r2SCAN+rVV10 predicts that a C atom (bonded to 3 H and Si; one of 2 alike) of intact adsorbed SiMe3(NMe2) on AlN(0001) with a 3:4 ratio of adsorbed F to top-layer Al (areal coverage of 1.00 per square nanometer) (remark: the slab has an unscreened polarization field; a bond of the surface opens) has a shortest C–H bond length of 1.09 Å, a maximum bond distance r_max(C–H) of 1.10 Å, a d(C–Si) of 1.86 Å and a height above the topmost non-hydrogen atom of the adsorbate-free surface of 2.7 Å. r2SCAN+rVV10 predicts that a C atom (bonded to 2 H, C and Ru) of intact adsorbed RuCpEt(CO)2 on hydroxylated m-HfO2(-111) with terminal and bridging OH coverages of 2.3 and 2.3 nm⁻² (areal coverage of 0.76 per square nanometer) has a shortest C–H bond length of 1.09 Å, a maximum bond distance r_max(C–H) of 1.10 Å, a d(C–C) of 1.52 Å, a d(C–Ru) of 2.16 Å and a height above the topmost non-hydrogen atom of the adsorbate-free surface of 1.2 Å. r2SCAN+rVV10 gives a C atom (in C3H10NOSn; bonded to 3 H and N; one of 2 alike) of the adsorbed product of the step O-SnMe(NMe2)2* + H2O → O-SnMe(NMe2)(OH)* + HNMe2 (earlier: SnMe(NMe2)3 binds at O-H and loses NMe2 as HNMe2) on amorphous InGaZnO4 with 6.9 OH per nm² (coverage 0.86 per nm²) (remark: one small patch, and a learned potential made the glass; the surface is metastable, as it has a lower form; the product may have lower forms) a shortest C–H bond length of 1.09 Å, a maximum bond distance r_max(C–H) of 1.10 Å, a d(C–N) of 1.48 Å and a height above the topmost non-hydrogen atom of the adsorbate-free surface of 1.1 Å. r2SCAN+rVV10 predicts that a C atom (in C3H9Si; bonded to 3 H and Si; one of 3 alike) of reacted SiMe3Cl (split into C3H9Si (on O) and Cl (on Zr)) on (001)-oriented monoclinic ZrO2 after surface hydroxylation (7.5 × 10¹⁴ OH/cm² in bridging sites) (areal coverage of 0.93 per square nanometer) (remark: other products may be lower) has a shortest C–H bond length of 1.09 Å, a maximum bond distance r_max(C–H) of 1.10 Å, a d(C–Si) of 1.87 Å and a height above the topmost non-hydrogen atom of the adsorbate-free surface of 1.7 Å. r2SCAN+rVV10 predicts that a C atom (in C8H25HfN4; bonded to 3 H and N; one of 8 alike) of reacted Hf(NMe2)4 (split into C6H18HfN3 (on O) and C2H7N (with H from the slab, with no bond to the surface)) on GaN(10-10) with one OH adsorbed at each top-layer Ga site and one H at each top-layer N site (areal coverage of 1.01 per square nanometer) (remark: other products may be lower) has a shortest C–H bond length of 1.09 Å, a maximum bond distance r_max(C–H) of 1.10 Å, a d(C–N) of 1.45 Å and a height above the topmost non-hydrogen atom of the adsorbate-free surface of 4.1 Å. r2SCAN+rVV10 predicts that a C atom (bonded to 2 H and C, and to 3 W of the surface) of intact adsorbed C2H4 on clean W(110) surface (areal coverage of 0.88 per square nanometer) has a shortest C–H bond length of 1.10 Å, a maximum bond distance r_max(C–H) of 1.16 Å, a d(C–C) of 1.51 Å, a shortest adsorbate–surface C–W distance of 2.34 Å, a largest C(adsorbate)–W(surface) bond distance of 2.45 Å and a height above the topmost non-hydrogen atom of the adsorbate-free surface of 1.7 Å. r2SCAN+rVV10 gives a C atom (in C4H12InN2; bonded to 3 H and N; C-N 1.46 Å; one of 2 alike) of the adsorbed product of the step O-H* + In(NMe2)3 → O-In(NMe2)2* + HNMe2 on hydroxylated wurtzite ZnO(0001), with 5.6 bridging OH per nm² (coverage 0.92 per nm²) (remark: the slab has an unscreened polarization field; the product may have lower forms) a shortest C–H bond length of 1.09 Å, a maximum bond distance r_max(C–H) of 1.10 Å and a height above the topmost non-hydrogen atom of the adsorbate-free surface of 1.4 Å. r2SCAN+rVV10 predicts that a C atom (in C2H6N; bonded to 3 H and N; one of 2 alike) of the adsorbed product of the step Zr(NMe2)4 → Zr(NMe2)3* + NMe2* on bare Ge(100), with buckled dimers (p(2×2)) (coverage 0.78 per nm²) (remark: the product may have lower forms) has a shortest C–H bond length of 1.09 Å, a maximum bond distance r_max(C–H) of 1.11 Å, a d(C–N) of 1.45 Å and a height above the topmost non-hydrogen atom of the adsorbate-free surface of 1.4 Å. r2SCAN+rVV10 predicts that a C atom (bonded to 3 H and C; C-C 1.52 Å) of intact adsorbed acetylacetone (enol) on bare β-Ga2O3 (010) surface (areal coverage of 0.73 per square nanometer) (remark: the surface is metastable, as it has a lower form; at best metastable, as a reacted form is lower; a bond of the surface opens) has a shortest C–H bond length of 1.09 Å, a maximum bond distance r_max(C–H) of 1.10 Å and a height above the topmost non-hydrogen atom of the adsorbate-free surface of 2.3 Å. r2SCAN+rVV10 predicts that a C atom (in C3H9Si; bonded to 3 H and Si; C-Si 1.88 Å) of reacted SiMe3Cl (split into C3H9Si (on O) and Cl (on Y)) on hydroxylated (111)-oriented slab of bixbyite Y2O3 with 3.1 bridged OH groups per nm² (areal coverage of 0.52 per square nanometer) (remark: other products may be lower) has a shortest C–H bond length of 1.09 Å, a maximum bond distance r_max(C–H) of 1.10 Å and a height above the topmost non-hydrogen atom of the adsorbate-free surface of 2.5 Å. r2SCAN+rVV10 predicts that a C atom (bonded to 3 H and N; one of 8 alike) of intact adsorbed Ti(NMe2)4 on Mo(110)-(2×1)-O (θ = 1/2, 3-fold hollow sites) (areal coverage of 0.89 per square nanometer) (remark: at best metastable, as a reacted form is lower) has a shortest C–H bond length of 1.09 Å, a maximum bond distance r_max(C–H) of 1.10 Å, a d(C–N) of 1.47 Å and a height above the topmost non-hydrogen atom of the adsorbate-free surface of 1.8 Å. r2SCAN+rVV10 predicts that a C atom (in C3H9Si; bonded to 3 H and Si; one of 3 alike) of the adsorbed product of the step SiMe3(NMe2) → SiMe3* + NMe2* on clean Rh(111) surface (areal coverage of 1.01 per square nanometer) (remark: the product may have lower forms) has a shortest C–H bond length of 1.09 Å, a maximum bond distance r_max(C–H) of 1.10 Å, a d(C–Si) of 1.89 Å and a height above the topmost non-hydrogen atom of the adsorbate-free surface of 3.1 Å. r2SCAN+rVV10 gives a C atom (in C8H20N2Ti; bonded to 2 H, N and C; one of 4 alike) of the adsorbed product of the step O-H* + O-Ti(NEt2)3* → (O)2Ti(NEt2)2* + HNEt2 (earlier: Ti(NEt2)4 binds at O-H and loses NEt2 as HNEt2) on surface-hydroxylated anatase TiO2(001) (4.7 OH_t/nm²) (areal coverage of 0.78 per square nanometer) (remark: the real surface's full reconstruction is left out; the product may have lower forms) a shortest C–H bond length of 1.09 Å, a maximum bond distance r_max(C–H) of 1.10 Å, a d(C–N) of 1.46 Å, a d(C–C) of 1.53 Å and a height above the topmost non-hydrogen atom of the adsorbate-free surface of 3.3 Å. r2SCAN+rVV10 gives a surface C atom (bonded to 2 H and Si, and to Ru of the adsorbate; 0.1 Å above the adsorbate-free surface's top heavy atom) beside reacted RuO4 (split into HORu (with H from the slab, on C) and 3 × O (on Si)) on Si(111), with one CH3 on each top Si atom (coverage 0.87 per nm²) (remark: other products may be lower) a shortest C–H bond length of 1.09 Å, a maximum bond distance r_max(C–H) of 1.10 Å, a d(C–Si) of 1.86 Å and a C(surface)-Ru(adsorbate) bond distance of 2.03 Å. r2SCAN+rVV10 gives a C atom (in C2H5Zn; bonded to 3 H and C) of the adsorbed product of the step ZnEt2 → ZnEt* + Et* on clean Pd(111) surface (areal coverage of 0.95 per square nanometer) (remark: the product may have lower forms) a shortest C–H bond length of 1.09 Å, a maximum bond distance r_max(C–H) of 1.10 Å, a d(C–C) of 1.53 Å and a height above the topmost non-hydrogen atom of the adsorbate-free surface of 3.7 Å.